Computed values

monoclinic KCr3S5 (C2/m), Cd-for-Cr substitution (site 1 of 4), 1 out of 12 by PBEsol (remark: not the ground state; doubtful: it relaxed to a cell whose proportions differ from the given one's by over 8%) => net spin magnetic moment per cell 32 μB, largest single-site spin moment (m_max) 2.788 μB
triclinic RbCrCl3 (P-1), neutral missing Cr atom (4-fold site), 30-atom supercell by r2SCAN (remark: not the ground state) => net spin magnetic moment per cell 18 μB, largest single-site spin moment (m_max) 3.580 μB
trigonal Cd3ZnS2Te2 (P3m1), neutral missing Cd atom (site 3 of 3), 32-atom supercell by r2SCAN (remark: doubtful) => net spin magnetic moment per cell 0.221 μB, largest single-site spin moment (m_max) 0.055 μB
wurtzite GaN (P63mc), Co substituting for Ga, 1 in 18 by r²SCAN+rVV10 => net spin magnetic moment per cell 4 μB, largest single-site spin moment (m_max) 2.742 μB
scheelite-type SrMoO4 (I41/a), Co-for-Mo substitution, 1 out of 8 by r²SCAN+rVV10 => net spin magnetic moment per cell 3 μB, largest single-site spin moment (m_max) 1.757 μB
orthorhombic Mg3CdO4 (Pmn21), Na-for-Mg substitution (site 2 of 2), 1 out of 12 by PBEsol => net spin magnetic moment per cell 1 μB, largest single-site spin moment (m_max) 0.140 μB
hexagonal Li10N3Br (P-6m2), neutral missing Li atom (12-fold site), 28-atom supercell by MS2 => net spin magnetic moment per cell 1 μB, largest single-site spin moment (m_max) 0.351 μB
Co3Ag4Cu5 (P3m1), Cd substituting for Cu (site 2 of 5), 20% Cd by HSE06 (remark: doubtful) => net spin magnetic moment per cell 6.462 μB
monoclinic Mg3Cd5Te8 (Pm), neutral missing Mg atom (site 3 of 3), 32-atom supercell by rev-vdW-DF2 (remark: doubtful: the moment doesn't fit the electron count, so bands are partly filled on this k-mesh) => net spin magnetic moment per cell 1.786 μB, largest single-site spin moment (m_max) 0.276 μB
monoclinic Ba2GeAs2 (P21/c), Se-for-As substitution (site 2 of 2), 1 out of 16 by r2SCAN => net spin magnetic moment per cell 1 μB, largest single-site spin moment (m_max) 0.111 μB
rhombohedral SrLa2RuO6 (R-3), neutral missing La atom, 30-atom supercell by r2SCAN => net spin magnetic moment per cell 9 μB, largest single-site spin moment (m_max) 1.823 μB
monoclinic SrTcO3 (C2/m), Bi-for-Tc substitution, 1 out of 6 by TM => net spin magnetic moment per cell 0.001 μB, largest single-site spin moment (m_max) 0.000 μB
Nb3TeCl7, neutral missing Cl atom (site 2 of 3) in a sheet, 33-atom supercell by HSE12 => net spin magnetic moment per cell 1 μB
Cu3Au-type Pd3Sn, Rh-for-Sn substitution, 1 out of 8 by PBEsol (remark: doubtful: the moment doesn't fit the electron count, so bands are partly filled on this k-mesh) => net spin magnetic moment per cell 0.540 μB, largest single-site spin moment (m_max) 0.094 μB
monoclinic K2SnZrSe4 (P2/m), neutral missing Se atom (next to 3 K, 1 Sn and 2 Zr), 32-atom supercell by PBEsol (remark: doubtful: the moment doesn't fit the electron count, so bands are partly filled on this k-mesh) => net spin magnetic moment per cell 1.329 μB, largest single-site spin moment (m_max) 0.144 μB
monoclinic HfSnPt2S8 (Cm), Bi-for-Sn substitution, 1 out of 4 by PBEsol => net spin magnetic moment per cell 1 μB, largest single-site spin moment (m_max) 0.177 μB
rhombohedral BaCoF6 (R-3m), neutral missing Ba atom, 32-atom supercell by BEEF-vdW => net spin magnetic moment per cell 6 μB, largest single-site spin moment (m_max) 1.084 μB
AgAlS2 (P3m1), Bi substituting for S (4-fold site), 5.56% Bi by PBE0 (remark: doubtful) => net spin magnetic moment per cell 1 μB
monoclinic HfZrSe3Te (Pm), neutral missing Te atom (next to 2 Hf and 1 Zr), 24-atom supercell by PBEsol+SOC (remark: doubtful: the moment doesn't fit the electron count, so bands are partly filled on this k-mesh) => net spin magnetic moment per cell 1.376 μB, largest single-site spin moment (m_max) 0.255 μB, maximum absolute local orbital moment 0.028 μB
tetragonal Ca4BiTe2I (I4/mmm), Ge-for-Bi substitution, 1 out of 4 by DD-RSH-CAM => net spin magnetic moment per cell 1 μB, largest single-site spin moment (m_max) 0.256 μB
rhombohedral Ca3Co2O6 (R-3c), Mn-for-Co substitution (site 1 of 2), 1 out of 8 by r²SCAN+rVV10 => net spin magnetic moment per cell 14 μB, largest single-site spin moment (m_max) 2.820 μB
rhombohedral CdCrF6 (R-3), neutral interstitial H atom, 32-atom supercell by TASK => net spin magnetic moment per cell 9 μB, largest single-site spin moment (m_max) 2.498 μB
rhombohedral Al3B2N5 (R3m), neutral missing Al atom (site 2 of 3), 40-atom supercell by r2SCAN => net spin magnetic moment per cell 3 μB, largest single-site spin moment (m_max) 0.662 μB
Hf2Ir2CoNiAl2 (P-4m2), Au substituting for Ir (site 1 of 2), 1 in 8 by optPBE-vdW (remark: doubtful) => net spin magnetic moment per cell 4.055 μB